detailed balance with unit sticking on rev-vdW-DF2 gives Al(N(CH3)2)F2 adsorbed on Al-terminated NiAl(100) (remark: this method missed its lab check on binding energies) a log10(k_des/s⁻¹) at 200 °C of -13.8, a log10(k_des/s⁻¹) at 300 °C of -8.2 and a log10(k_des/s⁻¹) at 400 °C of -4.3. DD-r2SCAN gives B on Ga's site next to Li on Ga's site in wurtzite GaN in P63mc (net spin 0 μB at charge 0 and 1 μB at charge -1) (remark: the same atoms are lower as another defect; a lower electronic state was found; the carrier changes its orbital on the way; one vibration describes it poorly; such barriers missed their lab check, and real ones can be far lower) a classical hole capture barrier at charge -1 from the configuration coordinate diagram of 0.31 eV. RPBE//r2SCAN+rVV10 predicts that the reaction Si-H* + Mn(EtCp)2 → Si-Mn(EtCp)* + EtCpH (ligand exchange on a hydrogen-ended surface) on dimerized Si(100)-(2×1), θ(H) = 1 ML, one H on every dimer atom (1.18 nm² cell) (remark: not checked against measurements; the gas's spin state is unsure; the path was followed in a higher electronic state) has an E(adsorbed products) − E(separated reactants), before desorption of 0.33 eV. HSE06 ΔSCF on r2SCAN+rVV10 geometries gives a surface Al atom (bonded to 3 O, and to S of the adsorbate; level with the adsorbate-free surface's top heavy atom) beside reacted EtSH (split into C2H5S (on Al) and H (on O)) on clean a-Al2O3 slab (coverage 0.90 per nm²) (remark: its lab check passed, but had no case like this; one small patch, and a learned potential made the glass; its calibration, in a metal, may not carry over; other products may be lower) an EB(Al 2p3/2) (adsorbate-free surface E_vac = 0, calibrated to one experimental line) of 79.30 eV.